DFT results

With r2SCAN, we obtain for TiVCAs in P-3m1 a resistivity times mean free path along worst axis of 25.1 ×10⁻¹⁶ Ω m².
With r2SCAN, we obtain for La3ZnGa2 in P4/mmm a nearest neighbours (La–Ga) of 3.23 Å and a nearest neighbours (La–Zn) of 3.27 Å.
Calculations on Ta4Nb2C3P3 in C2/c with r2SCAN yield a resistivity times mean free path along worst axis of 14.4 ×10⁻¹⁶ Ω m².
Calculations on Ca3ReO6 in P21/c with r2SCAN yield a gap slope with pressure of 1.9 meV/GPa, a calculated gap slope with log volume of -0.25 eV, a log moment slope with log volume of 0.96 and a hydrostatic bulk modulus of 128 GPa.